{"compound": "Mo2N", "space_group": "I41/amd", "system": "Ge_Mo", "method": "r²SCAN", "Bader charge of Ge [e]": 0.13, "magnetic moment of Ge [μB]": 0, "relaxation volume [Å³]": 2.1, "shortest Ge-N distance [Å]": 2.34, "shortest Ge-Mo distance [Å]": 2.50}
{"compound": "HfO4Zr", "space_group": "Pc", "system": "Si_Hf–C_O pair, polar orthorhombic phase, Hf and Zr in alternate (001) planes, charge -1, spin 1/2, on the O site with 2 Hf and 2 Zr at a mean 2.19 Å, about C1 symmetry, nucleus: Si with 3 O at 1.67 to 1.74 Å and 1 C at 1.87 Å, part of the defect, 1.87 Å from the atom with the most spin", "method": "DD-PBE0 on HSE06 geometries", "remark": "this charge is never the stable one; the isotropic part lacks core polarization", "isotropic ²⁹Si hyperfine coupling a [MHz]": 42.6, "axial ²⁹Si hyperfine coupling b (A∥ = a + 2b) [MHz]": 1.02}
{"compound": "bare W(110) surface", "system": "one impact of a neutral 50 eV Ar atom, impact at 55° to the surface normal on a slab at 0 K, incoming line at perpendicular distances of 1.26 and 1.01 Å from two uppermost W atoms, depth positive below the highest host atom and negative above", "method": "r2SCAN molecular dynamics", "remark": "one trajectory, not a mean", "gain in potential energy (at 74.8 fs) [eV]": 6.08, "gain in potential energy (at 115.4 fs) [eV]": 6.60, "gain in potential energy (at 157.4 fs) [eV]": 5.71}
{"compound": "aqueous conversion of [WO2(C7H4O3)(OH)2]²⁻ (distorted octahedral, singlet, ligand bound by 1 carboxyl O and 1 phenolic O) to [WO2(C7H5O3)(OH)3]²⁻ (octahedral, singlet, ligand bound by 1 carboxyl O, protonated at phenolic O)", "system": "balanced by liquid water; ligand, in any protonation state: salicylate", "method": "LC-ωPBE-D3(BJ)/SMD//B3LYP-D4 with no outer waters", "remark": "not checked against measurements", "standard Gibbs energy change at 25 °C [kJ/mol]": 30.1}
{"compound": "reactant complex (RC) for the ligand-exchange reaction RuO(CH3)2F2 + Al(CH3)3 → RuO(CH3)3F + Al(CH3)2F in the gas phase", "system": "multiplicity = 1", "method": "ωB97M-V//ωB97X-D3(BJ)", "remark": "not checked against measurements", "enthalpy at 298 K relative to the separated reactants [kJ/mol]": -57.9}
{"compound": "alpha-Al2O3", "space_group": "R-3c", "system": "Cl on O's site next to Ge on Al's site, charge -1, spin 1/2, about C1 symmetry, nucleus: Al with 6 O at 1.87 to 2.06 Å, 2.82 Å from the atom with the most spin", "method": "HSE06", "remark": "the isotropic part lacks core polarization", "principal ²⁷Al hyperfine value (smallest in size) [MHz]": 40.0, "principal ²⁷Al hyperfine value (middle in size) [MHz]": 40.1, "principal ²⁷Al hyperfine value (largest in size) [MHz]": 57.2}
{"compound": "Co migration along the N-terminated Cu(111)/TiN(111) coincidence interface", "system": "4:3 lattice match, 30° rotation, strains of -2.4% and -2.4% in TiN", "method": "r²SCAN", "remark": "this method missed its lab check; an idealized interface", "migration barrier of the pair of substitutional Co and a vacancy on Cu sites (along [-101]) [eV]": 0.80, "migration barrier of the pair of substitutional Co and a vacancy on Cu sites (along [1-21]) [eV]": 0.80}
{"compound": "(111) surface of TiN with a full NH overlayer where the next nitrogen layer would lie", "system": "surface N atom (bonded to H and 3 Ti, and to Ti of the adsorbate; 0.1 Å above the adsorbate-free surface's top heavy atom; one of 2 alike) beside the adsorbed product of the step N-TiCl3* + H → N-TiCl2* + HCl (earlier: TiCl4 binds at N-H and loses Cl as HCl), areal coverage of 1.08 per square nanometer", "method": "RPBE ΔSCF on r2SCAN+rVV10 geometries", "remark": "its lab check passed, but had no case like this; an idealized termination; the product may have lower forms", "core-level N 1s binding energy (from the Fermi level, calibrated to one measured line) [eV]": 397.11, "core-level N 1s binding-energy shift (relative to the substrate's own line) [eV]": -0.11}
{"compound": "Zn replacing Hf near the interface of an amorphous HfO2 layer on amorphous InGa3Zn2O8", "system": "6-coordinated site (all O) in amorphous HfO2, 1.7 Å away from interface 1", "method": "r²SCAN", "remark": "one site in one model; involves a charge at which the stack's own anions bond to each other; not converged with the cell's size; the same calculation in HSE06 missed its lab check", "transition level above valence band of amorphous InGa3Zn2O8 (0/-2) [eV]": 1.22}
{"compound": "am-In2O3", "system": "In atom (bonded to 5 O; to 6 O without the defect; 2.83 Å from the defect) at interstitial H (charge +1; as a hydroxyl; nearest metals In at 2.5 Å, In at 2.6 Å, In at 2.7 Å, In at 2.8 Å and In at 3.0 Å)", "method": "LAK on r2SCAN geometries", "remark": "such values missed their lab check, which had only other elements; a learned potential made the glass", "quadrupole coupling C_Q of ¹¹⁵In [MHz]": -359}
{"compound": "beta-Si3N4", "space_group": "P63/m", "system": "interstitial Rh, charge +2, spin 1/2, about Ci symmetry", "method": "r2SCAN on HSE06 geometries", "net spin on all the N atoms [electrons]": 0.22, "net spin on all the Rh atoms [electrons]": 0.78, "net spin on all the Si atoms [electrons]": 0.00}
{"compound": "hydroxylated α-cristobalite SiO2(101) (single silanols, 4.9 OH/nm²)", "system": "band of the Si-O stretch of OH bonded to Si (mixed with the motion of the slab's own bonds; bend of OH bonded to Si; 7 modes per cell) at the reacting site before the step Hf-O-H* + ZrCl4 → Hf-O-ZrCl3* + HCl (earlier: HfCl4 binds at O-H and loses Cl as HCl, then H2O replaces the grafted group's Cl with OH, releasing HCl (three times)), 1.6 nm² per periodic cell", "method": "PBEsol", "mean length of the stretching bonds [Å]": 1.629}
{"compound": "the reaction 11/3 Ni2Al3(s) + Ni(CO)4(g) → 4/3 Al2O3(s) + 25/3 NiAl(s) + 4 C(s)", "method": "RPBE//rev-vdW-DF2", "remark": "this method missed its lab check, putting depositions too far uphill", "electronic reaction energy [eV]": -11.75, "reaction free energy with each gas at 1 bar (200 °C) [eV]": -10.04, "reaction free energy with each gas at 1 bar (300 °C) [eV]": -9.71, "reaction free energy with each gas at 1 bar (400 °C) [eV]": -9.36}
{"compound": "NbSi2", "space_group": "P6222", "system": "Cd_Si, chemical potentials bounded by the elemental phases or spontaneous vacancy formation, competing compounds not considered", "method": "PBEsol on r2SCAN geometries", "remark": "not checked against measurements", "solution energy (Nb-rich, Cd from bulk Cd) [eV]": 1.27, "solution energy (Si-rich, Cd from bulk Cd) [eV]": 2.26}
{"compound": "α-As2Se3", "system": "Sc_As, site 4e (3 × Se, mean bond length 2.42 Å)", "method": "r2SCAN+rVV10 with HSE06 band edges", "remark": "a charge may not be stable; a further charge may be stable", "highest stable charge [e]": 2}
{"compound": "Si(110)/SiO2 interface", "system": "Si dangling bond (backed by three Si, a centre of the Pb family) near the interface, 0.9 Å into the Si from interface 1, total charge 0, reaction: Si• + H2S → Si-SH + H", "method": "r2SCAN+rVV10 + transition-state theory with a kT/h prefactor", "remark": "one path at one site in one model; the bonds that change differ from those named; the released atom ends up bonded, not free; the products have a lower arrangement; not checked against measurements", "log10 of the zero-point-corrected reverse rate per second (at 125 °C)": 7.2, "log10 of the zero-point-corrected reverse rate per second (at 400 °C)": 9.8}
{"compound": "interstitial H in amorphous In-W-O with an In/W atomic ratio of 5/1", "system": "q = -1, O–H group with O–In = 2.12, 2.25, 2.34 Å and H···O = 1.79 Å to the next O", "method": "r²SCAN", "remark": "a learned potential made the glass; this method's wavenumbers just missed their lab check", "harmonic O-H stretch wavenumber [cm-1]": 3390, "O-H bond length [Å]": 0.982, "Bader charge of H [e]": 0.62}
{"compound": "Zr-doped wurtzite AlN with Zr on 6.25% of cation sites and charge-compensating vacancies on 2.08% of cation sites", "system": "(0001) epitaxial film, biaxial strain of -3%, alloy modelled by one Al44Zr3N48 SQS, spatially uniform P reversal passing through hexagonal BN-like layers", "method": "r²SCAN", "remark": "the same calculation in r2SCAN+rVV10 missed its lab check; real films switch at far lower fields", "intrinsic coercive field from the path's steepest slope (forward) [MV/cm]": 44.0, "intrinsic coercive field from the path's steepest slope (backward) [MV/cm]": 44.0}
{"compound": "gas-phase dissociative ionization e⁻ + Se(NH2)(OtBu) → Se(OtBu)⁺ + NH2 + 2 e⁻", "method": "B2GP-PLYP-D3(BJ)//ωB97X-D3(BJ)", "remark": "not checked against measurements", "thermochemical threshold energy at 0 K [eV]": 10.60}
{"compound": "PtAl2", "space_group": "Fm-3m", "system": "Ga migration by the vacancy mechanism, on Al's site, paired with a vacancy of Al, rich limits set by the pure elements or spontaneous vacancies, ignoring other compounds", "method": "RPBE on r2SCAN geometries", "remark": "the same calculation in r2SCAN missed its lab check; diffusion in real samples may be far faster", "activation energy of diffusion with equilibrium vacancies (Pt-rich) [eV]": 1.64, "activation energy of diffusion with equilibrium vacancies (Al-rich) [eV]": 2.96}
{"compound": "Al2MgO4", "space_group": "Fd-3m", "system": "(111) surface plane, spinel structure, 18.7 Å slab, relaxed in the 1×1 cell, a corrugated cut whose sides interlock by 0.65 Å, with Mg outermost on one side and O on the other, on the side cut with O outermost, for the O atom 2.04 Å below the outermost atom", "method": "r²SCAN", "remark": "may depend on the slab's thickness", "outward displacement from the bulk site [Å]": 0.19, "lateral displacement from the bulk site [Å]": 0.08, "Bader charge [e]": -1.68, "shortest O-Al distance [Å]": 1.84, "atomic magnetic moment [μB]": 0.00}
{"compound": "a C dangling bond (backed by three Si, a C adatom over a second-layer C) with added Cl near the interface of SiO2 on the polar faces of 4H-SiC", "system": "0.4 Å into the amorphous SiO2 from interface 1, the Si face, (0001), of 4H-SiC against SiO2", "method": "HSE06", "remark": "one site in one model; the site was built around H, so may be tight; a lower structure may be missing; not checked against measurements", "passivation reaction energy (negative if exothermic) exchanging atoms with Cl2 molecules (Fermi level at mid-gap of 4H-SiC) [eV]": -0.63, "passivation reaction energy (negative if exothermic) from HCl, releasing 1/2 H2 (Fermi level at mid-gap of 4H-SiC) [eV]": 0.35}
{"compound": "adsorbate-free Si(001)-(2x1)", "system": "band of the Ge-H stretch of GeH bonded to three Si (one mode per cell) at the reacting site after the step H2O(g) → OH* + H* (at the two atoms of one dimer (bare Si and bare Ge)), 2.4 nm² per periodic cell", "method": "r2SCAN+rVV10", "remark": "the product may have lower forms", "harmonic wavenumber [cm-1]": 2079, "anharmonic wavenumber (Morse estimate) [cm-1]": 2000, "harmonic wavenumber with D in place of H [cm-1]": 1480}
{"compound": "O vacancy with added NH near the interface of amorphous La2O3 on amorphous SiO2", "system": "distance from interface 1 into the amorphous La2O3: 0.5 Å", "method": "r²SCAN", "remark": "one site in one model; a metastable level in HSE06; the passivant doesn't stay bonded at the defect; its depth differs with its charge; the same calculation in HSE06 missed its lab check", "transition level above valence band of amorphous La2O3 (+2/+1) [eV]": 1.17}